Simulation summary

r2SCAN meta-GGA predicts that an O atom (bonded to 2 Ga and 1 Zn; 3.61 Å from the defect) at an O vacancy (charge +2; the missing O was bonded to 1 In, 2 Ga and 1 Zn; nearest metals Ga at 1.9 Å, Ga at 2.0 Å, Zn at 2.1 Å, In at 2.5 Å and Zn at 3.7 Å) in low-density amorphous InGaZnO4 (5.24 g/cm³) (remark: not checked against measurements; a learned potential made the glass; includes a lasting rearrangement of the glass; without the cell's charged background, about 0.2 eV higher per unit of positive charge; with the core hole its sign may differ) has an initial-state O 1s binding-energy shift (relative to its element's mean in the defect-free film) of -0.30 eV and an initial-state O 1s binding-energy shift (relative to the same atom without the defect) of -0.22 eV.

PBEsol ΔSCF on r2SCAN+rVV10 geometries gives a C atom (in C6H16NSi; bonded to 3 H and C; one of 4 alike) of reacted SiH3(NiPr2) (split into C6H16NSi (on O) and H (on Si)) on dried non-crystalline SiO2 with strained, surface-exposed Si and free OH at an areal density of 1.4 nm⁻² (coverage 0.69 × 10¹⁴ cm⁻²) (remark: its lab check passed, but had no case like this; one small patch, and a learned potential made the glass; the surface is metastable, as it has a lower form; other products may be lower) a core-level C 1s binding energy (from the vacuum level of the adsorbate-free surface, calibrated to one measured line) of 290.05 eV.

rev-vdW-DF2 predicts that dissociation of adsorbed Mo(C6H6) into Mo* and C6H6* on Mo(110) (remark: this method puts whole depositions too far uphill) has a reaction energy (each species adsorbed separately) of 0.02 eV.

r2SCAN+rVV10 gives orthorhombic Pca2₁ ZrO2 ((101)-oriented film, +2% biaxial strain) a mean Born effective charge of Zr of 5.38 e and a mean Born effective charge of O of -2.69 e.